Ga3Al3Sb5As (P3m1); DFT-r2SCAN; ΔE$_f$: -0.27 eV atom⁻¹
intermetallic TiIr$_2$Cu (P4/mmm); DFT-PBEsol; orientationally averaged ρλ figure of merit: 9.468 10⁻¹⁶ Ω m²; resistivity–mean free path product in the basal plane: 8.153 10⁻¹⁶ Ω m²; ρ × λ parallel to the c axis: 13.98 10⁻¹⁶ Ω m²; VRH Poisson's ratio: 0.305; longitudinal acoustic velocity (polycrystalline average): 5.283 km/s; speed of sound (shear waves, polycrystal): 2.798 km/s
layered LiMoO$_2$ (R-3m), at a pressure of 6 GPa; DFT-HSE06; softest optical mode frequency at q = 0 (negative if unstable): 287.4 cm^-1
intermetallic Zn$_3$Al (Cmmm); r2SCAN+SOC; mean atomic volume: 14.9 Å3/atom
Ag$_2$HgSiSe$_4$ (I-42m); PBEsol+U; mean atomic volume: 25.2 Å3/atom
CaMg2P2O8 (R-3); SevenNet-0 (machine-learned potential); Hill-averaged shear modulus G$_H$: 38.44 GPa; modulus of elasticity (Hill average): 96.58 GPa; second-order elastic constant C$_{11}$: 178.6 GPa; second-order elastic constant C$_{12}$: 77.39 GPa; second-order elastic constant C$_{13}$: 32.82 GPa; second-order elastic constant C$_{33}$: 59.96 GPa
Al$_4$SiGe$_3$O$_{14}$ (R-3m); r2SCAN+D3(BJ); orientationally averaged effective hole mass (harmonic average): 1.093 m0
Li$_2$HfCl$_6$ (lithium hexachlorohafnate) (R-3); rVV10; calculated direct band gap: 4.014 eV
tin silicide (SnSi$_3$) (Pmmn); PET-OMat-S (machine-learned potential); mean atomic volume: 23.8 Å3/atom
ZnCdAl2Cl8 (P1); r2SCAN+D3(BJ); unit-cell parameter a: 6.404 Å; lattice parameter b: 6.414 Å; c lattice constant: 9.079 Å; calculated density: 2.726 g/cm3; average nearest-neighbor distance: 2.195 Å
intermetallic CoAl$_4$ (R-3m); WC; calculated E$_g$: 0.00 eV
beryllium magnesium cadmium telluride (BeMgCd$_2$Te$_4$) (P-42m), (001)-plane biaxial strain: +1.6%, cell clamped out of plane; DFT-HSE06; calculated direct band gap: 2.223 eV
In$_4$Al$_3$As$_2$Sb$_5$ (R3m), uniaxial strain ε = +2% along [0001]; DFT-HSE06; mean atomic volume: 31.0 Å3/atom
intermetallic PdCu$_5$ (P-62m), constrained to the PdZn$_5$ lattice; HSE03; calculated E$_g$: 0.00 eV
Hg$_5$Se$_2$Te$_3$ (R3m), uniaxial strain ε = -0.75% along [1-100]; SevenNet-l3i5 (machine-learned potential); softest optical mode frequency at q = 0 (negative if unstable): 15.73 cm^-1
Hf$_4$Al$_2$CF (P-3m1); DFT-r2SCAN; calculated density: 9.983 g/cm3; average nearest-neighbor distance: 2.508 Å; unit-cell parameter a: 3.169 Å; c lattice constant: 15.28 Å
intermetallic Mg$_2$NbPd$_3$ (P4/mmm), biaxially strained by +1% in the (100) plane; N12; DOS near E$_F$ (about ±0.2 eV): 0.430 states/eV per atom; energy relative to the unstrained structure: 2.153 meV per atom; direction-averaged in-plane stress σ$_{ip}$ (positive for tension): 2.314 GPa
Fr$_3$AtI$_2$Br$_3$Cl$_3$ (Cm); DFT-r2SCAN; CBM effective mass: 0.86 m0
yttrium lutetium tungsten oxide (Y$_4$Lu$_2$WO$_{12}$) (P-1); DFT-PBEsol (remark: doubtful); CBM effective mass: 3.93 m0
lithium copper gallium selenide (LiCuGa$_2$Se$_4$) (I-42m), uniaxial [100] strain of +1%, laterally clamped; DFT-HSE06; calculated E$_g$: 1.54 eV
intermetallic Ta$_4$PdPt$_5$ (Amm2); DFT-PBEsol; compression modulus: 256 GPa
hafnium tin platinum sulfide (HfSn$_2$PtS$_8$) (C2/m), biaxially strained by +3% in the (100) plane; BEEF-vdW; calculated E$_g$: 0.69 eV
intermetallic PtAu$_3$ (C2/m), biaxially strained by +2.4% in the (001) plane; DFT-HSE06 (remark: without LO-TO splitting); maximum zone-center phonon frequency (no LO-TO splitting): 153 cm^-1
strontium zinc gallium germanide (SrZn$_2$GaGe) (Fmm2); DFT-HSE06; DOS near E$_F$ (about ±0.4 eV): 0.194 states/eV per atom